DFT results

V3CrMn (Cmcm) / PET-OMat-S (machine-learned potential) / bulk modulus K: 214 GPa
CaCu2O4 (Pmna, No. 53) / SevenNet-0+D3(BJ) (machine-learned potential) / bulk modulus K: 79 GPa
SrYLuF8 (C2, No. 5) / PET-MAD-S 1.6 (machine-learned potential) / bulk modulus K: 92 GPa
MgY6Ru5 (Immm, No. 71) / MACE-MPA-0 (machine-learned potential) / bulk modulus K: 94 GPa
V3Ga2 (P4/mbm, No. 127) / PET-OMat-S (machine-learned potential) / bulk modulus K: 153 GPa
Cu2HgSiTe3S (Cm, No. 8) / PET-OMAD-S (machine-learned potential) / bulk modulus K: 57 GPa
ZrAuCu (P-6m2, No. 187) / EAM (force field) / bulk modulus K: 120 GPa
ordered Sn0.8Ge0.2S0.2Se1.8 (Cm, No. 8) / rVV10 / bulk modulus K: 35 GPa